When NbLiO3 (R3c) is measured, the optical gap is 3.72 eV (single crystal, nominally pure, congruent composition (Li-deficient), optical transmission edge). With r2SCAN meta-GGA, we obtain for NbLiO3 (Ima2) a theoretical electronic band gap of 2.47 eV.
Calculations on Ta2Co (I4/mcm) with r2SCAN meta-GGA yield a bulk modulus B0 of 237 GPa.
With r2SCAN meta-GGA, we obtain for OsBa2LiO6 (Fm-3m) a highest magnetic moment on any atom of 0.45 μB, a Js of 0.09 T, a magnitude of the spin polarisation of the Fermi-level density of states of 96 % and a FM stabilisation energy against the most favourable competing order of 8 meV per magnetic atom.
Calculations on Heusler PbHgBa2 with r²SCAN+rVV10 yield a theoretical density of 7.62 g/cm³, a signed distance to the hull of all other phases (positive above) of -44 meV/atom, an E_coh of 2.82 eV atom⁻¹ and a total DOS at the Fermi energy of 0.04 per eV per atom.
Calculations on lizardite (Mg3Si2O9H4) (P31m) with r²SCAN+D3 yield a theoretical min. direct gap of 5.11 eV.
With r²SCAN+rVV10, we obtain for MoTe2 (R-3m) a magnetic moment per atom of 0.00 Bohr magnetons per atom.
Calculations on Na4NiO4 (Cmcm) with r2SCAN meta-GGA yield a theoretical density of 2.90 g/cm³, a signed distance to the hull of all other phases (positive above) of 112 meV/atom and an E_coh of 3.52 eV atom⁻¹.
In experiments on NiMg2H4 (C2/c), the density is 2.685 g/cm³. Calculations on NiMg2H4 (P2_13) with r²SCAN+rVV10 yield a theoretical density of 2.79 g/cm³ and an E_coh of 2.83 eV atom⁻¹.
With r²SCAN+rVV10, we obtain for AuLiTe4 (P2/c) a modulus of rigidity of 14 GPa and a Young's modulus of 35 GPa.
Calculations on CuGe4P3 (Pc) with r2SCAN meta-GGA yield a magnetic moment per atom of 0.00 Bohr magnetons per atom.
With r2SCAN meta-GGA, we obtain for SnNiPrLi (F-43m) a V/N of 18.9 Å³/atom.
Calculations on ThCrO3 (Pnma) with r²SCAN+U yield a theoretical density of 8.40 g/cm³ and a signed distance to the hull of all other phases (positive above) of 215 meV/atom.
With GGA-PBE, we obtain for Sr8Ag2Se9 (R-3m) a theoretical density of 4.80 g/cm³, a signed distance to the hull of all other phases (positive above) of -3 meV/atom and an E_coh of 3.94 eV atom⁻¹.
Calculations on Hf3TeSe5 (Cm) with r²SCAN+rVV10 yield a formation energy from the elements of -1.44 eV atom⁻¹.
Calculations on AlRuFeTa (F-43m) with r2SCAN meta-GGA yield a magnetic moment per atom of 0.00 Bohr magnetons per atom.
Calculations on NbLu2NaO6 (Pc) with HSE06 hybrid DFT yield a V/N of 12.5 Å³/atom.
With HSE06 hybrid DFT, we obtain for Mg3As2Cl12 (Cm) a theoretical electronic band gap of 5.14 eV.
With r²SCAN+rVV10, we obtain for Bi2OCl2F2(20-1) (P-1) a surface energy γ of 0.27 J/m^2.
Calculations on Mn4NI5 (I-4) with r²SCAN+U+rVV10 yield a formation energy from the elements of -0.61 eV atom⁻¹.
Calculations on KCu(CO3)F (Pmc21) with r²SCAN linear response yield a magnon band width W_mag (linear-response method) of 137 meV, a Curie-Weiss temperature from linear response of -199 K and a magnon velocity from linear response of 81.0 km s⁻¹.
When GaAs0.5Sb0.5 (alloy, F-43m) is measured, the band gap is 0.81 eV. Calculations on CuAu-ordered Ga2SbAs (P-4m2) with r2SCAN meta-GGA yield a theoretical electronic band gap of 0.26 eV.
Calculations on BiCaNa (F-43m) with HSE06 hybrid DFT yield a theoretical electronic band gap of 1.59 eV.
Calculations on Ni2EuAs2 (I4/mmm) with GGA-PBE yield a theoretical density of 8.13 g/cm³, a signed distance to the hull of all other phases (positive above) of 10 meV/atom, an E_coh of 4.22 eV atom⁻¹ and a total DOS at the Fermi energy of 0.68 per eV per atom.
With HSE06 hybrid DFT, we obtain for FeKIO6 (P312) a theoretical min. direct gap of 3.40 eV.
With r²SCAN+U, we obtain for MnO2 (Pbca) a magnetic moment per atom of 0.00 Bohr magnetons per atom.
With r2SCAN meta-GGA, we obtain for CuNiGa4S8 (P-4) a formation energy from the elements of -0.65 eV atom⁻¹.
With r²SCAN+rVV10, we obtain for TiRb2F6 (P-3m1) a formation energy from the elements of -3.58 eV atom⁻¹.
With r2SCAN meta-GGA, we obtain for Ba3C2N4Te (P-3m1) a formation energy from the elements of -1.13 eV atom⁻¹.
With GGA-PBE, we obtain for Cu2S3 (P-1) a V/N of 19.0 Å³/atom.
With r²SCAN+U, we obtain for NaFe(PO4)F (C2/c) a magnetic moment per atom of 0.00 Bohr magnetons per atom.
Calculations on CsSrBr3 (P4/mbm) with r²SCAN+rVV10 yield a theoretical min. direct gap of 5.09 eV.
With GGA-PBE, we obtain for Bi4Cu3Nd3 (I-43d) a formation energy from the elements of -0.59 eV atom⁻¹.